Computed values

Within r2SCAN meta-GGA, an In atom (with a share of the trapped electrons; neighbours O at 2.11, 2.20 and 2.20 Å; nearest metal Zn at 2.87 Å; 3.75 Å from the defect) at an O vacancy holding one H (charge -1; as H on metal; the missing O was bonded to 1 In and 2 Ga; nearest metals Ga at 1.7 Å, Ga at 1.8 Å, In at 2.5 Å, Ga at 3.4 Å and Zn at 3.4 Å) in amorphous InGaZnO4 (cooled at 270 K/ps) (remark: a learned potential made the glass; metals trap two of the electrons, and in HSE06 such forms are almost never as stable as charge +1; includes a lasting rearrangement of the glass) is found to have a sphere-projected s population difference for the same atom (defective minus defect-free) of 0.18.
Within r2SCAN meta-GGA, an interstitial N atom (Nᵢ) in monoclinic Ga₂O₃ (charge +2, C1 symmetry, local vibrational mode: the highest of 2, mainly a stretch of O-N) (remark: its lab check passed, but had no case like this) is found to have a ν_harm(¹⁵N) − ν_harm(¹⁴N) for isotopic substitution of the defect N of -25.2 1/cm and a ¹⁶O → ¹⁸O isotope shift of the harmonic frequency for an O atom 1.30 Å from the defect N atom of -25.9 1/cm.
Within HSE06 (partly with r2SCAN force constants) + T-matrix and Boltzmann transport, Se on the O site (SeO) in wurtzite ZnO (with 1 × 10²⁰ cm⁻³ of charge-neutral defects) (remark: the same calculation in r2SCAN missed its lab check; the longest shear waves are probably too slow) is found to have an average mass-only phonon-defect scattering rate at 0.5 THz of 0.010 ns⁻¹ and an average mass-only phonon-defect scattering rate at 1 THz of 0.16 ns⁻¹.
NH₃-facilitated water attack on cluster-modeled SiO₂ (SiF₃-OSi(OH)₃) with Si-O bond rupture in an aqueous medium (3 additional explicit water molecules, 1 M etchant, associative mechanism) was studied in ωB97M-V/SMD//B3LYP-D4 (remark: this method missed its lab check), where its Gibbs free energy of the reactant complex relative to the separated reactants at 25 °C equals 5.2 kJ mol⁻¹, its ΔG_TS1 relative to the sum of the isolated reactants (Si–O bond making, T = 25 °C) equals 14.7 kJ mol⁻¹, its relative Gibbs energy of intermediate 1 (adduct, 25 °C, separated reactants = 0) equals 11.8 kJ mol⁻¹, its ΔG(separated reactants → TS2) at 25 °C with 2 H transfers in TS2 equals 14.4 kJ mol⁻¹, its Gibbs free energy of the second intermediate (adduct) relative to the separated reactants at 25 °C equals -50.0 kJ mol⁻¹ and its relative Gibbs energy of the third transition state (Si-O bond formation, 25 °C, separated reactants = 0) equals -17.0 kJ mol⁻¹.
Within r2SCAN ΔSCF, an O atom (bonded to 1 Al at 1.87 Å and 3 Hf at 2.18 to 2.21 Å; bonded to the added Al; 4.4 Å into the monoclinic HfO2(010) from the electrode's outer plane) at Al on Hf's site (3.4 Å into the monoclinic HfO2(010) from the electrode's outer plane) in a stack of (010)-oriented monoclinic HfO₂ between two (001)-oriented TiN electrodes with O added at an areal density of 7.5 nm⁻² (remark: atoms' shifts narrowly missed their lab check; one small model of the interface; the shift's zero is unsure by a few tenths of an eV) is found to have an O 1s binding energy minus its mean over atoms 3 to 5.5 Å from the metal in monoclinic HfO₂(010) without the defect of 0.44 eV.
an interstitial O2 molecule in amorphous In-Zn oxide (In:Zn = 1:2) (at a site beside a void where it rests at charge 0 as a triplet O2 molecule, with O bonded to In at 2.52 Å, In at 2.55 Å, and O bonded to Zn at 2.49 Å, Fermi level at the conduction band minimum, against O2 gas) was studied in HISS (remark: a learned potential made the glass; not checked against measurements, and a related check on crystals missed; without dispersion; one site in one model), where its formation energy in charge state 0 equals 1.64 eV and its formation energy in charge state -1 equals 0.35 eV.
An O atom (bonded to 2 In and 2 Zn; 2.65 Å from the defect) at an O vacancy holding one H (charge -1; as H on metal; the missing O was bonded to 1 In, 1 Ga and 2 Zn; nearest metals In at 1.9 Å, Ga at 1.9 Å, Zn at 2.4 Å, Zn at 2.4 Å and Zn at 3.4 Å) in amorphous 2:1:3 indium-gallium-zinc oxide was studied in r2SCAN meta-GGA (remark: such values missed their lab check; a learned potential made the glass; it may ionize in a larger cell; metals trap two of the electrons, and in HSE06 such forms are almost never as stable as charge +1), where its oxygen-17 quadrupolar coupling C_Q equals 2.51 MHz and its quadrupolar asymmetry parameter ηQ equals 0.40.
Ru(chd)(CO)2 adsorbed on Ru(10-11) (chd: 1,3-cyclohexadiene) was studied in RPBE//rev-vdW-DF2 (remark: the same calculation in rev-vdW-DF2 missed its lab check; some starts fell apart, so it may be short-lived), where its formation energy referenced to solid Ru and gas-phase CH₄, H₂O and H₂ equals 9.47 eV.
Within r2SCAN meta-GGA, an O atom (bonded to 1 In, 1 Ga and 1 Zn; 3.21 Å from the defect) at an O vacancy holding one H (charge -1; as H on metal; the missing O was bonded to 2 Ga and 1 Zn; nearest metals Ga at 1.8 Å, Zn at 1.9 Å, Ga at 2.7 Å, Ga at 3.1 Å and Ga at 3.4 Å) in amorphous 1:1:4 indium-gallium-zinc oxide (remark: not checked against measurements; a learned potential made the glass; it may ionize in a larger cell; metals trap two of the electrons, and in HSE06 such forms are almost never as stable as charge +1; without the cell's charged background, about 0.2 eV higher per unit of positive charge; with the core hole its sign may differ) is found to have an O 1s binding energy shift in the initial-state approximation, relative to the O mean in the pristine film of -0.39 eV and a defect-induced initial-state shift in the O 1s binding energy of the same atom of -0.08 eV.
Within r2SCAN+rVV10, hydroxylated monoclinic ZrO₂(1̄11), with 4.5 bridging OH per nm², after replacing 0.8 OH per nm² by Cl (1.33 nm² slab cell) is found to have a valence-band maximum (VBM) of the upper half-slab on the absolute vacuum scale of -6.76 eV and a LUMO level of the upper half of the slab relative to vacuum of -2.44 eV.
Within ωB97M-V with measured sublimation enthalpies, the reaction MoO2F2(g) + 3 CH3CH(CH3)OH(g) → Mo(s) + 3 CH3C(CH3)O(g) + 2 H2O(g) + 2 HF(g) (remark: this method missed its lab check) is found to have a 298 K reaction enthalpy of 0.66 eV.
Within ωB97M-V//ωB97X-D3(BJ), the gas-phase dissociation CH3C≡CH⁺ → CH2C≡CH⁺ + H (parent molecule: propyne) (remark: not checked against measurements) is found to have a dissociation energy D_0 of 2.41 eV.
Within PBEsol ΔSCF on r2SCAN+rVV10 geometries, a surface O atom (bonded to Hf, and to Mo of the adsorbate; accepting an H bond from O; level with the adsorbate-free surface's top heavy atom) beside reacted MoOCl4 (split into Cl3MoO (on O) and Cl (on Hf)) on amorphous HfO₂ with 6.7 OH groups/nm² (areal coverage of 0.84 per square nanometer) (remark: its lab check passed, but had no case like this; one small patch, and a learned potential made the glass; other products may be lower) is found to have a binding energy Eb of the oxygen 1s level with respect to the vacuum level of the surface without adsorbates (calibrated to one measured line) of 535.50 eV and a binding energy offset of the oxygen 1s photoemission peak from the substrate's own peak of 0.99 eV.
gaseous SiF(OMe) (name: fluoro(methoxo)silicon) was studied in r2SCAN-D4//ωB97X-D3(BJ) (remark: not checked against measurements), where its vertical IP equals 9.85 eV and its IE_ad equals 9.22 eV.
Within rev-vdW-DF2, Ag replacing one Ni atom in the topmost atomic layer of the Ni-terminated (100) surface of δ-Ni₂Si (shortest axis b, longest axis c) (remark: this method missed its lab check on pure metals; the clean slab may be magnetic) is found to have a ΔE for host + Ag(s) → host with Ag replacing one Ni + Ni(s, ferromagnetic) of 0.34 eV.
Ge-H bond cleavage in Ge(GeH₃)₂(SiH₃)-H (SiGe cluster model) by aqueous HF₂⁻ (3 additional explicit water molecules, 1 M etchant, direct pathway without adduct formation) was studied in LC-ωPBE-D3(BJ)/SMD//B3LYP-D4 (remark: this method missed its lab check; ωB97M-V's barriers for Ge and SiGe are far above those from measured etch rates), where its ΔG‡(25 °C, largest rise from reactants or any earlier minimum) equals 142.8 kJ mol⁻¹ and its decadic logarithm of the Eyring–Polanyi rate per bond in s⁻¹ at 25 °C with etchant at 1 mol dm⁻³ equals -12.2.
A Ga atom (bonded to 4 O; 3.73 Å from the defect) at an O vacancy holding two H (charge 0; as two H on metals; the missing O was bonded to 2 In, 1 Ga and 1 Zn; nearest metals In at 1.8 Å, Ga at 2.1 Å, Zn at 2.4 Å, In at 2.4 Å and In at 3.4 Å) in amorphous In-Ga-Zn oxide (In:Ga:Zn = 2:3:1) was studied in r2SCAN meta-GGA (remark: such values missed their lab check; a learned potential made the glass), where its C_Q(⁷¹Ga) equals -12.9 MHz and its quadrupolar asymmetry parameter ηQ equals 0.56.
Co on the Ti site (CoTi) in Ti₅Si₃ (titanium silicide) (No. 193) (most stable of the symmetry-inequivalent sites, chemical-potential limits from the pure elements or the onset of spontaneous vacancies, other compounds neglected) was studied in PBEsol on r2SCAN geometries (remark: not checked against measurements), where its heat of solution of bulk cobalt at the Ti-rich limit equals 0.75 eV and its heat of solution of bulk cobalt at the Si-rich limit equals -0.60 eV.
gaseous ZrClI⁻ (doublet, anion of: chloroiodozirconium) was studied in ωB97X-D3(BJ) (remark: a ground state's spin is unsure), where its harmonic wave number ν̃ of vibration 1 of 4 in order of increasing energy equals 40 1/cm, its harmonic wave number ν̃ of vibration 2 of 4 in order of increasing energy equals 40 1/cm, its harmonic wave number ν̃ of vibration 3 of 4 in order of increasing energy equals 185 1/cm and its harmonic wave number ν̃ of vibration 4 of 4 in order of increasing energy equals 340 1/cm.
Within LAK on r2SCAN geometries, an In atom (bonded to 6 O at 2.17 to 2.29 Å) in amorphous InZnO_x (In/Zn = 5/1) (defect-free, melt-quenched sample 2) (remark: such values missed their lab check, which had only other elements; a learned potential made the glass) is found to have an indium-115 quadrupolar coupling C_Q of -136 MHz.
An N atom (bonded to 2 C and Zr, and to Si of the surface; one of 2 alike) of intact adsorbed ZrCp(NMe2)3 on bare Si(100), with buckled dimers (p(2×2)) (coverage 0.85 per nm²) was studied in r2SCAN ΔSCF on r2SCAN+rVV10 geometries (remark: not checked against measurements; partly dissociated, with a bond stretched by over 18%), where its ΔBE(N 1s) relative to N bound to 2 C and Zr in CpZr(NMe2)3 vapor equals 1.47 eV, its initial-state part of the N 1s shift (relative to N bonded to 2 C and Zr in gaseous ZrCp(NMe2)3) equals 3.10 eV and its final-state (screening) part of the N 1s shift (relative to N bonded to 2 C and Zr in gaseous ZrCp(NMe2)3) equals -1.63 eV.
a free-standing (111) film of 5 cation layers cut from polar orthorhombic (Pca21) Hf0.5Zr0.5O2 (polar axis c, Hf and Zr in alternate planes, 1×2 cell, with 1 × (OH⁻ added on the positive face and H⁺ added on the negative face) per 91 Å² cell) was studied in r2SCAN on r2SCAN+rVV10 geometries (remark: not checked against measurements; includes the effect of the field from its faces' net charge), where its surface excess energy per unit area relative to the parent crystal and gaseous H₂O at 0 K, averaged over both sides equals 1.182 J/m², its energy above the monoclinic bulk (space group P21/c), with H₂O referenced to the free molecule at 0 K equals 389.5 meV per cation and its E(products) − E(reactants) per pair of charges put on the faces when the bare slab takes up H₂O equals -2.625 eV.
Within HSE06 on r2SCAN geometries, an O atom (bonded to 1 Ga and 2 Zn; 2.77 Å from the defect) at an O vacancy (charge +2; the missing O was bonded to 2 In and 1 Zn; nearest metals In at 2.1 Å, In at 2.4 Å, Zn at 2.7 Å, Ga at 3.1 Å and Zn at 3.4 Å) in amorphous 2:1:2 indium-gallium-zinc oxide (remark: such values missed their lab check; a learned potential made the glass) is found to have an oxygen-17 quadrupolar coupling C_Q of 4.79 MHz.
SiH₂ on an amorphous SiO₂ film surface with [OH] = 4.1 nm⁻² (not dissociated, surface concentration 0.69E14 cm-2) was studied in HSE06-D3//r2SCAN+rVV10 (remark: the same calculation in r2SCAN+rVV10 missed its lab check; one small patch, and a learned potential made the glass; the surface is metastable, as it has a lower form; at best metastable, as a reacted form is lower in r2SCAN+rVV10), where its E_ads (negative for stable adsorption) equals -1.35 eV.
A Zn atom (bonded to 4 O; 3.97 Å from the defect) at an O vacancy (charge +2; the missing O was bonded to 1 In, 1 Ga and 2 Zn; nearest metals In at 2.3 Å, Zn at 2.4 Å, Zn at 2.5 Å, Ga at 3.1 Å and Zn at 3.2 Å) in amorphous 4:1:1 indium-gallium-zinc oxide was studied in HSE06 on r2SCAN geometries (remark: such values missed their lab check; a learned potential made the glass; includes a lasting rearrangement of the glass), where its C_Q(⁶⁷Zn) equals 14.9 MHz.
Within HSE06-D3//r2SCAN+rVV10, N₂H₄ on AlN(0001), top Al atoms three-quarters NH₂-terminated and one-quarter NH₃-terminated (not dissociated, surface concentration 1.00E14 cm-2) (remark: not checked against measurements; the slab has an unscreened polarization field) is found to have an E_ads (negative for stable adsorption) of -0.37 eV.
V- and N-doped o-Hf₀.₅Zr₀.₅O₂ (Pca2₁), V on 6.25% of cation sites and N on 3.12% of anion sites (σ = 0, single SQS configuration, Hf₁₅Zr₁₅V₂O₆₂N₂) was studied in DFT-LDA, where its direction-averaged clamped-strain static permittivity equals 27.5, its long-axis (a) static dielectric constant, strain-clamped equals 22.8, its b-axis static k value at fixed strain equals 28.8 and its ε33^S (static, polar axis c) equals 30.9.
AlB2-type TaB₂ (structure optimized with r2SCAN) was studied in PBEsol + Boltzmann transport with a constant relaxation time (remark: the same calculation in r2SCAN missed its lab check on Hall coefficients for a constant mean free path), where its ordinary Hall coefficient R0 at 295 K in a weak field parallel to a (negative for electron-like carriers) equals -1.19 ×10⁻¹⁰ m³/C, its low-field ordinary Hall coefficient RH at 295 K for B ∥ c equals -0.937 ×10⁻¹⁰ m³/C and its direction-averaged ordinary low-field Hall coefficient RH at 295 K (negative for electrons) equals -1.11 ×10⁻¹⁰ m³/C.
Within optB88-vdW//rev-vdW-DF2, Mo(NH₂)F₃* dissociation to Mo(NH)F₃* and H* on the Mo/N termination of β-Mo₂N(001) (remark: this method puts whole depositions too far uphill) is found to have an energy of reaction with all species adsorbed separately of -0.11 eV.
the gas-phase ligand exchange Ni(CH2CHCH2)Cp + AlI3 → NiCpI + Al(CH2CHCH2)I2 was studied in PBE0-D3(BJ)//ωB97X-D3(BJ) (remark: not checked against measurements; spin-contaminated), where its relative enthalpy ΔH of the singlet TS in step 1 of 2 at 298 K (separated reactants as zero) equals -35.4 kJ mol⁻¹.
a single Ag adatom on monolayer MoS₂ was studied in transition-state theory on r2SCAN+rVV10 (remark: this method missed its lab check on barriers; only a scale, as the barrier is under 3 kT), where its hopping rate per path in the easiest direction at 25 °C equals 5.6e+10 s⁻¹, its hopping rate per path in the easiest direction at 100 °C equals 9.8e+10 s⁻¹, its hopping rate per path in the easiest direction at 250 °C equals 1.8e+11 s⁻¹ and its hopping rate per path in the easiest direction at 400 °C equals 2.6e+11 s⁻¹.
the gas-phase reaction Cu(nacnac)(NCMe) → Cu(nacnac) + MeCN (NCMe: acetonitrile, nacnac: N,N'-dimethyl-2,4-pentanediiminato) was studied in a collision-limit estimate on ωB97M(2)//PBE0-D3(BJ) (remark: not checked against measurements), where its log10 of the upper-bound first-order rate constant (s⁻¹) in the high-pressure limit at 200 °C equals 6.7, its log10 of the upper-bound first-order rate constant (s⁻¹) in the high-pressure limit at 300 °C equals 8.5 and its log10 of the upper-bound first-order rate constant (s⁻¹) in the high-pressure limit at 400 °C equals 9.7.